With harmonic transition-state theory on r²SCAN+rVV10//rev-vdW-DF2, we obtain for the reaction Al(CH3CH(CH2)CH3)2(dmap)* → Al(CH3CH(CH2)CH3)2* + dmap* on Al-terminated θ-CuAl2(001) (dmap: 1-dimethylamino-2-propoxide) (remark: the same calculation in rev-vdW-DF2 missed its lab check on barriers; the barrier may be too low, as DFT didn't follow the whole path; DFT didn't follow the whole path) a log10 of the forward rate coefficient in s⁻¹ at 200 °C of 3.9, a log10 of the forward rate coefficient in s⁻¹ at 300 °C of 5.6, a log10 of the forward rate coefficient in s⁻¹ at 400 °C of 6.7, a base-10 logarithm of the per-site reverse rate constant in s⁻¹ at 300 °C and unit coverages of 3.3 and a log10 of the reactive uptake coefficient per gas-surface collision at T = 300 °C of 0.0.
With harmonic transition-state theory on rev-vdW-DF2, we obtain for the surface reaction CH2C(O)CCHCHC(ads) + O(ads) → CHC(O)CCHCHC(ads) + OH(ads) on Rh(211) (remark: this method missed its lab check on barriers) a lg(k_f/s⁻¹) at 200 °C, site-normalised, unit coverages of 0.4, a lg(k_f/s⁻¹) at 300 °C, site-normalised, unit coverages of 2.6, a lg(k_f/s⁻¹) at 400 °C, site-normalised, unit coverages of 4.1 and a base-10 logarithm of the per-site reverse rate constant in s⁻¹ at 300 °C and unit coverages of 1.3.
With harmonic transition-state theory on RPBE//rev-vdW-DF2, we obtain for the O-transfer step from adsorbed CH3O to the Ir(111) surface, CH3O* → CH3* + O* a log10 of the forward rate coefficient in s⁻¹ at 200 °C of -1.3, a log10 of the forward rate coefficient in s⁻¹ at 300 °C of 1.2, a log10 of the forward rate coefficient in s⁻¹ at 400 °C of 3.0 and a base-10 logarithm of the per-site reverse rate constant in s⁻¹ at 300 °C and unit coverages of -3.8.
With harmonic transition-state theory on rev-vdW-DF2, we obtain for the reaction Al(EtCp)* → Al* + (EtCp)* on Al/Ir-terminated IrAl(110) (remark: this method missed its lab check on barriers; the saddle has no imaginary mode on a rigid slab) a log10 of the forward rate coefficient in s⁻¹ at 200 °C of 0.2, a log10 of the forward rate coefficient in s⁻¹ at 300 °C of 2.3, a log10 of the forward rate coefficient in s⁻¹ at 400 °C of 3.8, a base-10 logarithm of the per-site reverse rate constant in s⁻¹ at 300 °C and unit coverages of 6.8 and a log10 of the reactive uptake coefficient per gas-surface collision at T = 300 °C of 0.0.
Calculations on the elementary step *HF → *F + *H on the Al/Ni-terminated (110) surface of NiAl with harmonic transition-state theory on r²SCAN+rVV10//rev-vdW-DF2 (remark: the same calculation in rev-vdW-DF2 missed its lab check on barriers) yield a log10 of the forward rate coefficient in s⁻¹ at 200 °C of 12.0, a log10 of the forward rate coefficient in s⁻¹ at 300 °C of 12.0, a log10 of the forward rate coefficient in s⁻¹ at 400 °C of 11.9, a base-10 logarithm of the per-site reverse rate constant in s⁻¹ at 300 °C and unit coverages of 2.0 and a log10 of the reactive uptake coefficient per gas-surface collision at T = 300 °C of -0.2.
With harmonic transition-state theory on r²SCAN+rVV10//rev-vdW-DF2, we obtain for CH3O(ads) → CH3(ads) + O(ads) on CoAl(110) with mixed Al/Co termination (remark: the same calculation in rev-vdW-DF2 missed its lab check on barriers; the slab's lower magnetic state isn't used) a log10 of the forward rate coefficient in s⁻¹ at 200 °C of -3.1, a log10 of the forward rate coefficient in s⁻¹ at 300 °C of -0.3, a log10 of the forward rate coefficient in s⁻¹ at 400 °C of 1.7 and a base-10 logarithm of the per-site reverse rate constant in s⁻¹ at 300 °C and unit coverages of -7.6.
With harmonic transition-state theory on r²SCAN+rVV10//rev-vdW-DF2, we obtain for HCOOH* dissociation to COOH* + H* on O/Mo(110) with 10.7 O atoms/nm² (simulation cell of 1.12 nm² in the surface plane) (remark: the same calculation in rev-vdW-DF2 missed its lab check on clean surfaces' barriers; the layer rearranges into a lower form than its reference; the layer has a lower arrangement that the search missed; the barrier may be far too high, as the path may not begin at the reactant's lowest pose; counts from the reactant's rearranged layer; the top may be too high, as its layer is in a higher form than the reactant's) a log10 of the forward rate coefficient in s⁻¹ at 200 °C of 5.8, a log10 of the forward rate coefficient in s⁻¹ at 300 °C of 7.0, a log10 of the forward rate coefficient in s⁻¹ at 400 °C of 7.9 and a base-10 logarithm of the per-site reverse rate constant in s⁻¹ at 300 °C and unit coverages of -0.5.
With harmonic transition-state theory on r²SCAN+rVV10//rev-vdW-DF2, we obtain for the H-transfer step from adsorbed CH3CH(CH)NCHCNC(CH2)CH2 to the Ni(111) surface, CH3CH(CH)NCHCNC(CH2)CH2* → CH3CH(C)NCHCNC(CH2)CH2* + H* (remark: the same calculation in rev-vdW-DF2 missed its lab check on barriers; its magnetic state may differ from rev-vdW-DF2's) a log10 of the forward rate coefficient in s⁻¹ at 200 °C of 6.0, a log10 of the forward rate coefficient in s⁻¹ at 300 °C of 7.2, a log10 of the forward rate coefficient in s⁻¹ at 400 °C of 8.1 and a base-10 logarithm of the per-site reverse rate constant in s⁻¹ at 300 °C and unit coverages of 7.1.
With harmonic transition-state theory on optB88-vdW//rev-vdW-DF2, we obtain for the splitting of adsorbed SiH2N(C(CH3)(NCH3))(CH3) into surface-bound SiH2 and N,N'-dimethylacetamidinate fragments on the NiSi2(111) face terminated by silicon (Me-amd: N,N'-dimethylacetamidinate) (remark: the same calculation in rev-vdW-DF2 missed its lab check on barriers) a log10 of the forward rate coefficient in s⁻¹ at 200 °C of 5.6, a log10 of the forward rate coefficient in s⁻¹ at 300 °C of 6.9, a log10 of the forward rate coefficient in s⁻¹ at 400 °C of 7.8 and a base-10 logarithm of the per-site reverse rate constant in s⁻¹ at 300 °C and unit coverages of 7.9.
With harmonic transition-state theory on rev-vdW-DF2, we obtain for the reaction SiF2* → SiF* + F* on Ru/Si-terminated CsCl-type RuSi(110) (remark: this method missed its lab check on barriers; no saddle, and the path may rise further) a log10 of the forward rate coefficient in s⁻¹ at 200 °C of 3.5, a log10 of the forward rate coefficient in s⁻¹ at 300 °C of 5.1, a log10 of the forward rate coefficient in s⁻¹ at 400 °C of 6.2, a base-10 logarithm of the per-site reverse rate constant in s⁻¹ at 300 °C and unit coverages of 11.7 and a log10 of the reactive uptake coefficient per gas-surface collision at T = 300 °C of 0.0.
With harmonic transition-state theory on optB88-vdW//rev-vdW-DF2, we obtain for the H-transfer step from adsorbed SiHCl2 to the W(110) surface, SiHCl2* → SiCl2* + H* (remark: the same calculation in rev-vdW-DF2 missed its lab check on barriers; further bonds break past the saddle) a log10 of the forward rate coefficient in s⁻¹ at 200 °C of 12.5, a log10 of the forward rate coefficient in s⁻¹ at 300 °C of 12.7, a log10 of the forward rate coefficient in s⁻¹ at 400 °C of 12.8 and a base-10 logarithm of the per-site reverse rate constant in s⁻¹ at 300 °C and unit coverages of 11.4.
With harmonic transition-state theory on optB88-vdW//rev-vdW-DF2, we obtain for the reaction Ru(dmbd)(CO)* → Ru(dmbd)* + CO* on Ru(10-11) (dmbd: 2,3-dimethylbutadiene) (remark: the same calculation in rev-vdW-DF2 missed its lab check on barriers) a log10 of the forward rate coefficient in s⁻¹ at 200 °C of 11.3, a log10 of the forward rate coefficient in s⁻¹ at 300 °C of 11.7, a log10 of the forward rate coefficient in s⁻¹ at 400 °C of 12.0 and a base-10 logarithm of the per-site reverse rate constant in s⁻¹ at 300 °C and unit coverages of 10.8.
Calculations on the reaction TiCl4* + Si* → TiCl3* + SiCl* on Si-terminated C54-TiSi2(111) with harmonic transition-state theory on RPBE//rev-vdW-DF2 (remark: the surface itself rearranges) yield a lg(k_f/s⁻¹) at 200 °C, site-normalised, unit coverages of 6.7, a lg(k_f/s⁻¹) at 300 °C, site-normalised, unit coverages of 7.7 and a lg(k_f/s⁻¹) at 400 °C, site-normalised, unit coverages of 8.4.
With harmonic transition-state theory on optB88-vdW//rev-vdW-DF2, we obtain for the surface reaction C2H5(ads) + O(ads) → CH3CH(ads) + OH(ads) on Pt(111) (remark: the same calculation in rev-vdW-DF2 missed its lab check on barriers) a lg(k_f/s⁻¹) at 200 °C, site-normalised, unit coverages of -0.4, a lg(k_f/s⁻¹) at 300 °C, site-normalised, unit coverages of 1.9, a lg(k_f/s⁻¹) at 400 °C, site-normalised, unit coverages of 3.5 and a base-10 logarithm of the per-site reverse rate constant in s⁻¹ at 300 °C and unit coverages of 2.9.
Calculations on the reaction CH2NH2* → CH2* + NH2* on Ni-terminated δ-Ni2Si(100) (axes b < a < c) with harmonic transition-state theory on rev-vdW-DF2 (remark: this method missed its lab check on barriers) yield a log10 of the forward rate coefficient in s⁻¹ at 200 °C of 1.9, a log10 of the forward rate coefficient in s⁻¹ at 300 °C of 4.0, a log10 of the forward rate coefficient in s⁻¹ at 400 °C of 5.4 and a base-10 logarithm of the per-site reverse rate constant in s⁻¹ at 300 °C and unit coverages of 1.3.
Calculations on the reaction CoCp(CO)* → Co(Cp)* + CO* on Si-terminated CoSi2(111) with harmonic transition-state theory on optB88-vdW//rev-vdW-DF2 (remark: the same calculation in rev-vdW-DF2 missed its lab check on barriers) yield a log10 of the forward rate coefficient in s⁻¹ at 200 °C of 8.2, a log10 of the forward rate coefficient in s⁻¹ at 300 °C of 9.1, a log10 of the forward rate coefficient in s⁻¹ at 400 °C of 9.8 and a base-10 logarithm of the per-site reverse rate constant in s⁻¹ at 300 °C and unit coverages of 1.4.
Calculations on Mo(NH2)F6* + H* → Mo(NH2)F5* + HF* on the Mo/N-terminated β-Mo2N(001) surface with harmonic transition-state theory on RPBE//rev-vdW-DF2 (remark: only an estimate, as no saddle converged) yield a lg(k_f/s⁻¹) at 200 °C, site-normalised, unit coverages of -8.9, a lg(k_f/s⁻¹) at 300 °C, site-normalised, unit coverages of -5.0, a lg(k_f/s⁻¹) at 400 °C, site-normalised, unit coverages of -2.4 and a base-10 logarithm of the per-site reverse rate constant in s⁻¹ at 300 °C and unit coverages of -1.9.
Calculations on the H-transfer step from adsorbed CH3CH2OH to the Co(0001) surface, CH3CH2OH* → CH3CHOH* + H* with harmonic transition-state theory on RPBE//rev-vdW-DF2 yield a log10 of the forward rate coefficient in s⁻¹ at 200 °C of 1.9, a log10 of the forward rate coefficient in s⁻¹ at 300 °C of 3.7, a log10 of the forward rate coefficient in s⁻¹ at 400 °C of 4.9, a base-10 logarithm of the per-site reverse rate constant in s⁻¹ at 300 °C and unit coverages of 8.1 and a log10 of the reactive uptake coefficient per gas-surface collision at T = 300 °C of -13.6.
With harmonic transition-state theory on optB88-vdW//rev-vdW-DF2, we obtain for (CH3)3CN* → CH3C(CH2)(CH3)N* + H* on the Si-terminated tetragonal MoSi2(112) surface (remark: the same calculation in rev-vdW-DF2 missed its lab check on barriers) a log10 of the forward rate coefficient in s⁻¹ at 200 °C of -6.0, a log10 of the forward rate coefficient in s⁻¹ at 300 °C of -2.7 and a log10 of the forward rate coefficient in s⁻¹ at 400 °C of -0.4.
With harmonic transition-state theory on optB88-vdW//rev-vdW-DF2, we obtain for *MoOI2 → *MoI2 + *O on Mo3Si(110) (Si-terminated) (remark: the same calculation in rev-vdW-DF2 missed its lab check on barriers; the saddle has no imaginary mode on a rigid slab) a log10 of the forward rate coefficient in s⁻¹ at 200 °C of 3.6, a log10 of the forward rate coefficient in s⁻¹ at 300 °C of 5.2, a log10 of the forward rate coefficient in s⁻¹ at 400 °C of 6.3 and a base-10 logarithm of the per-site reverse rate constant in s⁻¹ at 300 °C and unit coverages of 7.2.
With harmonic transition-state theory on RPBE//rev-vdW-DF2, we obtain for the splitting of Al(C2H5)3I* into Al(C2H5)2I* and C2H5* on the Al3Ta(110) surface with aluminum as the outermost layer (remark: the saddle is mainly another motion than the bond's breaking) a log10 of the forward rate coefficient in s⁻¹ at 200 °C of 7.5, a log10 of the forward rate coefficient in s⁻¹ at 300 °C of 8.4, a log10 of the forward rate coefficient in s⁻¹ at 400 °C of 9.1 and a base-10 logarithm of the per-site reverse rate constant in s⁻¹ at 300 °C and unit coverages of 5.3.
Calculations on the reaction Ni(Me-amd)2* + H* → Ni(Me-amd)* + HMe-amd* on Ni/Si-terminated NiSi(111) (HMe-amd: N,N'-dimethylacetamidine, Me-amd: N,N'-dimethylacetamidinate) with harmonic transition-state theory on rev-vdW-DF2 (remark: this method missed its lab check on barriers) yield a lg(k_f/s⁻¹) at 200 °C, site-normalised, unit coverages of -3.1, a lg(k_f/s⁻¹) at 300 °C, site-normalised, unit coverages of -0.1, a lg(k_f/s⁻¹) at 400 °C, site-normalised, unit coverages of 2.0 and a base-10 logarithm of the per-site reverse rate constant in s⁻¹ at 300 °C and unit coverages of -7.2.
With harmonic transition-state theory on r²SCAN+rVV10//rev-vdW-DF2, we obtain for CH2OH* → CHOH* + H* on the Si-terminated tetragonal WSi2(112) surface (remark: the same calculation in rev-vdW-DF2 missed its lab check on barriers) a log10 of the forward rate coefficient in s⁻¹ at 200 °C of -3.9, a log10 of the forward rate coefficient in s⁻¹ at 300 °C of -1.0 and a log10 of the forward rate coefficient in s⁻¹ at 400 °C of 1.0.
With harmonic transition-state theory on rev-vdW-DF2, we obtain for the reaction TiF* → Ti* + F* on Al-terminated γ-TiAl(110) (remark: this method missed its lab check on barriers) a log10 of the forward rate coefficient in s⁻¹ at 200 °C of 1.3, a log10 of the forward rate coefficient in s⁻¹ at 300 °C of 3.2, a log10 of the forward rate coefficient in s⁻¹ at 400 °C of 4.5 and a base-10 logarithm of the per-site reverse rate constant in s⁻¹ at 300 °C and unit coverages of 10.5.
With harmonic transition-state theory on RPBE//rev-vdW-DF2, we obtain for Al(N(CH3)2)2Br* dissociation to Al(N(CH3)2)Br* + N(CH3)2* on the Al/Sc termination of Al3Sc(111) a log10 of the forward rate coefficient in s⁻¹ at 200 °C of 6.1, a log10 of the forward rate coefficient in s⁻¹ at 300 °C of 7.4, a log10 of the forward rate coefficient in s⁻¹ at 400 °C of 8.3, a base-10 logarithm of the per-site reverse rate constant in s⁻¹ at 300 °C and unit coverages of 5.5 and a log10 of the reactive uptake coefficient per gas-surface collision at T = 300 °C of -7.9.
Calculations on the reaction SiBr2I* → SiBr2* + I* on Si-terminated TaSi2(10-12) with harmonic transition-state theory on optB88-vdW//rev-vdW-DF2 (remark: the same calculation in rev-vdW-DF2 missed its lab check on barriers) yield a log10 of the forward rate coefficient in s⁻¹ at 200 °C of 11.7, a log10 of the forward rate coefficient in s⁻¹ at 300 °C of 11.8 and a log10 of the forward rate coefficient in s⁻¹ at 400 °C of 11.9.
With harmonic transition-state theory on r²SCAN+rVV10//rev-vdW-DF2, we obtain for SiCl3CH2CHCH2* -> SiCl2CH2CHCH2* + Cl* on RhSi(011) with the MnP structure, Si-terminated, in the b < a < c setting (remark: the same calculation in rev-vdW-DF2 missed its lab check on barriers) a log10 of the forward rate coefficient in s⁻¹ at 200 °C of 1.8, a log10 of the forward rate coefficient in s⁻¹ at 300 °C of 3.8, a log10 of the forward rate coefficient in s⁻¹ at 400 °C of 5.1, a base-10 logarithm of the per-site reverse rate constant in s⁻¹ at 300 °C and unit coverages of -8.6 and a log10 of the reactive uptake coefficient per gas-surface collision at T = 300 °C of -4.9.
Calculations on the reaction TiNBr2* + H* → TiNBr* + HBr* on N/Ti-terminated TiN(100) with harmonic transition-state theory on RPBE//rev-vdW-DF2 (remark: freeing the products takes more than this barrier; only an estimate, as no saddle converged; a reactant or product has no intact minimum) yield a lg(k_f/s⁻¹) at 200 °C, site-normalised, unit coverages of -9.3, a lg(k_f/s⁻¹) at 300 °C, site-normalised, unit coverages of -5.2 and a lg(k_f/s⁻¹) at 400 °C, site-normalised, unit coverages of -2.3.
Calculations on *AlH(CH3)F → *Al(CH3)F + *H on RuAl(100) (Al-terminated) with harmonic transition-state theory on optB88-vdW//rev-vdW-DF2 (remark: the same calculation in rev-vdW-DF2 missed its lab check on barriers) yield a log10 of the forward rate coefficient in s⁻¹ at 200 °C of 3.5, a log10 of the forward rate coefficient in s⁻¹ at 300 °C of 5.4, a log10 of the forward rate coefficient in s⁻¹ at 400 °C of 6.6, a base-10 logarithm of the per-site reverse rate constant in s⁻¹ at 300 °C and unit coverages of 11.2 and a log10 of the reactive uptake coefficient per gas-surface collision at T = 300 °C of 0.0.